Compound  Space group  System  Functional  Remark  Log10 of the solubility in B atoms per host atom (400 °C)  Log10 of the solubility in B atoms per host atom (800 °C)
TiAl₃  I4/mmm  interstitial B, P_B₂H₆ = P_H₂ = 1 bar, solid solution only, compounds not considered  DFT-r2SCAN  not checked against measurements; beyond the dilute limit, so only a formal value  -1.3  1.3